First-principles data

compound; symmetry; method; result
C13H13BrN2O2; P2_1, no. 4; r2SCAN+rVV10; "closest H–N contact distance 1.01 Å; closest C–H contact distance 1.08 Å; closest C–N contact distance 1.16 Å; closest C–O contact distance 1.21 Å; nearest-neighbour spacing d(C–C) 1.39 Å; closest C–Br contact distance 1.90 Å"
Sr2In3Ge; Cm, no. 8; r²SCAN; "closest In–Ge contact distance 2.89 Å; nearest-neighbour spacing d(In–In) 2.92 Å; closest Sr–Ge contact distance 3.37 Å; closest Sr–In contact distance 3.37 Å"